Computed values

At the r2SCAN+rVV10 level, the band of the umbrella of CH3 bonded to N (4 modes per cell) at the reacting site after the step O-H* + SiMe2(NMe2)2 → O-SiMe(NMe2)2* + CH4 on a-SiO$_{2}$ terminated by OH at an areal density of 4.1 nm⁻² (1.5 nm² cell) (remark: not checked against measurements; one small patch, and a learned potential made the glass; the product may have lower forms) shows an infrared intensity (per cell, field normal to the surface) of 0.2 km/mol. At the GGA-PBEsol level, the band of the antisymmetric deformation of SiH3 bonded to Si (2 modes per cell) at the reacting site after the step Si2H6(g) → Si2H5* + H* (at an adatom and the nearest rest atom (bare Si and bare Si)) on clean Si(111)-2×2 with adatoms (1.5 nm² cell) (remark: not checked against measurements; the product may have lower forms) shows an infrared intensity (per cell, field normal to the surface) of 42 km/mol. According to rev-vdW-DF2, the band of the antisymmetric Si-N stretch of NH bonded to two Si (mixed with the bend of NH bonded to two Si; motion of the slab's own bonds; 9 modes per cell) on β-Si3N4(0001) with 6.0 Cl and 6.0 NH per nm² (1.5 nm² cell) (remark: not checked against measurements) has an infrared intensity (per cell, field normal to the surface) of 11 km/mol.